We ran PBE+D3(BJ) on SnZrHfSe$_6$ [P312] and found that its cell volume per atom is 25.0 Å³/atom.